DFT results

Formula	System	Theory	Remark	Work function with the adsorbate present [eV]
O-covered Ir(111) (0.25 ML, fcc sites, 2×2)	reacted SiH3(NEt2) (split into C4H11NSi (on Ir and O), OH (with O from the slab, with no bond to the surface) and H (on Ir)), coverage = 0.98/nm2	r²SCAN on r²SCAN+rVV10 geometries	other products may be lower	4.80